Computed values

At the HSE06-D3(BJ)//r²SCAN+rVV10 level, the reaction O-AlEt2* + H2O → O-AlEt(OH)* + C2H6 (co-reactant's ligand exchange; following O-H* + AlEt3 → O-AlEt2* + C2H6; the grafted Al is bonded to one O and one OH of the surface) on α-cristobalite SiO2(101) with single silanols (one OH per surface Si) at 4.9 per nm² (1.63 nm² simulation cell) (remark: r2SCAN+rVV10 missed its lab check on barriers) shows an activation barrier (from the adsorbed state) of 0.80 eV, a transition-state energy (relative to the separated reactants) of -0.21 eV and a reverse barrier (from the adsorbed products) of 1.15 eV. At the RPBE//r²SCAN+rVV10 level, the reaction C2H4(g) → C2H4* (addition to dangling bonds; one C atom bonds to each site) at neighbouring atoms of two dimers in one row (bare Si and bare Si) on clean Si(001)-(2×1) (2.36 nm² simulation cell) (remark: r2SCAN+rVV10 missed its lab check on barriers; a state with two lone dangling bonds may have a lower, spin-polarized form) shows an activation barrier (from the adsorbed state) of 0.09 eV, a transition-state energy (relative to the separated reactants) of -0.08 eV and a reverse barrier of 1.23 eV.